[harmonic transition-state theory on optB88-vdW//rev-vdW-DF2] the reaction Ru(cymene)(chd)* → Ru(chd)* + cymene* on Ru(10-15), chd: 1,3-cyclohexadiene, cymene: p-cymene (remark: the same calculation in rev-vdW-DF2 missed its lab check on barriers; an adsorbate's ring lies on the surface, and has nearly left its metal; the barrier may be too low, as DFT didn't follow the whole path): log10(k_f/s⁻¹) at 200 °C = 6.0, log10(k_f/s⁻¹) at 300 °C = 7.2, log10(k_f/s⁻¹) at 400 °C = 8.0
[HSE06] ZrHfO4 (space group Pc), La–vacancy defect pair (LaZr–VO), atomically ordered alloy, global-minimum geometry for each charge state q (remark: not checked against measurements): (0/-) level relative to the valence band maximum = 4.57 eV, ∂(ε(0/-1) − E_VBM)/∂P = 6 meV/GPa, pressure coefficient of E_C − ε(0/-1) = 5 meV/GPa
[r2SCAN] GaAs, N–Sn defect pair (NAs–SnGa), most favourable atomic arrangement for each defect charge (remark: the pair may not be bound): Ω_rel for q = +1 with E_F at the valence-band maximum = -16.1 Å^3, relaxation volume ΔV_rel of the +1 charge state, Fermi energy at the conduction band edge = 1.6 Å^3, strain derivative of the defect formation energy, dE_f/dε, for biaxial tension in the (001) plane, q = +1, E_F at the VBM = 83 meV/%, rate of change of the formation energy with uniaxial-stress tensile strain along [110], q = +1, Fermi energy at the valence band edge, lowest value over orientations = 38 meV/%, max. dE_f/dε over orientations (uniaxial stress ∥ [110], tensile ε > 0, q = +1, E_F = E_VBM) = 44 meV/%
[DLPNO-CCSD(T)/CBS//B3LYP-D4 plus ωB97M-V/SMD solvation] reaction of H3O⁺(aq) with the InP model cluster In(OH)2(H2O)-PH2 that hydrolyzes the In–P bond, etchant 1 mol dm⁻³, 1 additional explicit solvent water, hydrolytic cleavage (remark: this method missed its lab check; includes the metal's uptake of water; the metal may hold too few waters; with so few waters the separated reactants lie too high, so the etchant seems too reactive): reactant-complex free energy at 25 °C, referenced to the free reactants = -57.5 kJ mol⁻¹, first-TS Gibbs energy measured from the separated reactants, 2 H transfers, 25 °C = 53.3 kJ mol⁻¹, ΔG(intermediate) vs. separated reactants (bond intact, no new ligand on the metal except H2O, 25 °C) = -27.3 kJ mol⁻¹, relative free energy of TS2 at 25 °C (In-P cleavage, separated reactants taken as zero) = -9.5 kJ mol⁻¹, Gibbs energy ΔG of the post-reactive complex relative to the reactants at infinite separation (25 °C) = -14.0 kJ mol⁻¹